Simulation summary

Within DFT-PBEsol, Ag₃S₃TaTe (space group R3m, rhombohedral) (remark: without LO-TO splitting) is found to have a highest phonon wavenumber at q = 0 (without LO–TO splitting) of 393 cm^-1.
Within PET-OMat-S (machine-learned potential), Fe₄O₅ (space group I4/m, tetragonal) (remark: without LO-TO splitting) is found to have a highest phonon wavenumber at q = 0 (without LO–TO splitting) of 529 cm^-1.
Within PET-OMat-S (machine-learned potential), TiWAl6 (space group C2/m) (remark: without LO-TO splitting) is found to have a highest phonon wavenumber at q = 0 (without LO–TO splitting) of 367 cm^-1.
Within DFT-PBEsol, CdZn₇ (space group Fm3̄m, cubic) (remark: without LO-TO splitting) is found to have a highest phonon wavenumber at q = 0 (without LO–TO splitting) of 196 cm^-1.
Within MACE-MPA-0 (machine-learned potential), GeZr6C6Sn (space group R3m) (remark: without LO-TO splitting) is found to have a highest phonon wavenumber at q = 0 (without LO–TO splitting) of 611 cm^-1.
Within rVV10, C₁₀H₁₆N₂O₃S₄ (space group C2/c, monoclinic) (remark: without LO-TO splitting) is found to have a highest phonon wavenumber at q = 0 (without LO–TO splitting) of 3139 cm^-1.
NbVInC (space group P-3m1) was studied in DFT-PBEsol (remark: without LO-TO splitting), where its highest phonon wavenumber at q = 0 (without LO–TO splitting) equals 678 cm^-1.
PdV₄ (space group Fmmm, orthorhombic) was studied in DFT-HSE06 (remark: without LO-TO splitting), where its highest phonon wavenumber at q = 0 (without LO–TO splitting) equals 294 cm^-1.
Ag₆BrO₅P (space group F4̄3m, cubic) was studied in SG4 (remark: without LO-TO splitting), where its highest phonon wavenumber at q = 0 (without LO–TO splitting) equals 947 cm^-1.
UV₂ (space group Fd3̄m, cubic) (+3% uniaxial strain along [001]) was studied in MACE-MPA-0 (machine-learned potential) (remark: without LO-TO splitting), where its highest phonon wavenumber at q = 0 (without LO–TO splitting) equals 230 cm^-1.
Within PET-OMat-S (machine-learned potential), MnRu₃Ta₂ (space group P4/mmm, tetragonal) (remark: without LO-TO splitting) is found to have a highest phonon wavenumber at q = 0 (without LO–TO splitting) of 241 cm^-1.
CdLaSSb (space group R3̄m, rhombohedral) was studied in MACE-MPA-0 (machine-learned potential) (remark: without LO-TO splitting), where its highest phonon wavenumber at q = 0 (without LO–TO splitting) equals 214 cm^-1.
IrPt₃Sr₂Tl₄ (space group P4̄m2, tetragonal) was studied in PET-OMAD-S (machine-learned potential) (remark: without LO-TO splitting), where its highest phonon wavenumber at q = 0 (without LO–TO splitting) equals 167 cm^-1.
Ge₂PbSi (space group Amm2, orthorhombic) was studied in PET-OMat-S (machine-learned potential) (remark: without LO-TO splitting), where its highest phonon wavenumber at q = 0 (without LO–TO splitting) equals 346 cm^-1.
Within PET-OMAD-S (machine-learned potential), LaLi₂Si₂ (space group P4/mmm, tetragonal) (remark: without LO-TO splitting) is found to have a highest phonon wavenumber at q = 0 (without LO–TO splitting) of 384 cm^-1.
Ag₃Hg (space group Pm3̄m, cubic) was studied in PET-OMAD-S (machine-learned potential) (remark: without LO-TO splitting), where its highest phonon wavenumber at q = 0 (without LO–TO splitting) equals 154 cm^-1.
Within MACE-MPA-0 (machine-learned potential), HfRe₃S₄Te₄ (space group R3m, rhombohedral) (remark: without LO-TO splitting) is found to have a highest phonon wavenumber at q = 0 (without LO–TO splitting) of 392 cm^-1.
C₂₀H₈N₂S₄ (space group P2₁, monoclinic) was studied in rVV10 (remark: without LO-TO splitting), where its highest phonon wavenumber at q = 0 (without LO–TO splitting) equals 3163 cm^-1.
AlLaMgO₄ (space group Aem2, orthorhombic) was studied in MACE-MPA-0 (machine-learned potential) (remark: without LO-TO splitting), where its highest phonon wavenumber at q = 0 (without LO–TO splitting) equals 754 cm^-1.
Cs₆NbSe₈Ta (space group P4̄3m, cubic) was studied in DFT-PBEsol (remark: without LO-TO splitting), where its highest phonon wavenumber at q = 0 (without LO–TO splitting) equals 314 cm^-1.
C₄HfSi₃ (space group Amm2, orthorhombic) was studied in MACE-MPA-0 (machine-learned potential) (remark: without LO-TO splitting), where its highest phonon wavenumber at q = 0 (without LO–TO splitting) equals 762 cm^-1.
Within PET-OMat-S (machine-learned potential), Ag₇Cu (space group R3̄m, rhombohedral) (remark: without LO-TO splitting) is found to have a highest phonon wavenumber at q = 0 (without LO–TO splitting) of 188 cm^-1.
Al₂Cu₄Ir (space group R3̄m, rhombohedral) was studied in SevenNet-0 (machine-learned potential) (remark: without LO-TO splitting), where its highest phonon wavenumber at q = 0 (without LO–TO splitting) equals 373 cm^-1.
CuIn₃P₂Te₂ (space group P4̄m2, tetragonal) was studied in PET-MAD-S 1.6+D3(BJ) (machine-learned potential) (remark: without LO-TO splitting), where its highest phonon wavenumber at q = 0 (without LO–TO splitting) equals 310 cm^-1.
Ni4CuSn2Sb (space group I4/mmm) was studied in PET-OMat-S (machine-learned potential) (remark: without LO-TO splitting), where its highest phonon wavenumber at q = 0 (without LO–TO splitting) equals 227 cm^-1.
Within SevenNet-l3i5 (machine-learned potential), Mg₂NbSb₃ (space group Cmcm, orthorhombic) (remark: without LO-TO splitting) is found to have a highest phonon wavenumber at q = 0 (without LO–TO splitting) of 317 cm^-1.
Within PET-OMat-S (machine-learned potential), Ni₅Zn (space group P6/mmm, hexagonal) (remark: without LO-TO splitting) is found to have a highest phonon wavenumber at q = 0 (without LO–TO splitting) of 412 cm^-1.
Within MACE-MPA-0 (machine-learned potential), La₂Pd₄Pt₃ (space group Fmmm, orthorhombic) (remark: without LO-TO splitting) is found to have a highest phonon wavenumber at q = 0 (without LO–TO splitting) of 203 cm^-1.
C₄H₆Cl₁₀Si₄ (space group P1̄, triclinic) was studied in r2SCAN+D3(BJ) (remark: without LO-TO splitting), where its highest phonon wavenumber at q = 0 (without LO–TO splitting) equals 3070 cm^-1.
Mn₃W₄ (space group R3̄m, rhombohedral) was studied in SevenNet-0 (machine-learned potential) (remark: without LO-TO splitting), where its highest phonon wavenumber at q = 0 (without LO–TO splitting) equals 197 cm^-1.
Within PET-OMAD-S (machine-learned potential), BeCu₂GeSe₄ (space group I4̄2m, tetragonal) (remark: without LO-TO splitting) is found to have a highest phonon wavenumber at q = 0 (without LO–TO splitting) of 501 cm^-1.
IrRh₆Zn (space group P4/mmm, tetragonal) was studied in DFT-HSE06 (remark: without LO-TO splitting), where its highest phonon wavenumber at q = 0 (without LO–TO splitting) equals 246 cm^-1.